According to HSE06 on r2SCAN+rVV10 geometries, wurtzite AlN with Mg on an Al site and O on an N site, paired, at the 180° domain wall on (101̄0) (IDB* zigzag boundary, defect charge q = 0, at (0.333, 0.667, 0) and (-0.333, 0.333, 0) in units of the non-polar parent's lattice vectors, sheet density of one defect per 185 Å², wall translated with a flat profile) (remark: not checked against measurements) has a largest overall uphill energy for the domain wall to get past the defect, easier of the two directions of 6.168 eV, an overall DW propagation barrier across the defect site (harder direction) of 6.168 eV and an intrinsic domain-wall motion barrier (no defect) for the same wall area of 5.947 eV.